Simulation summary

We ran r²SCAN+rVV10 on a surface O atom (bonded to 3 Ga; 1.9 Å below the surface's top heavy atom; one of 4 alike) of hydroxylated β-Ga2O3(010), with 5.8 terminal OH and 5.8 bridging OH per nm² and found that its minimum O–Ga bond length is 1.83 Å and its largest bond length d(O–Ga) is 1.97 Å.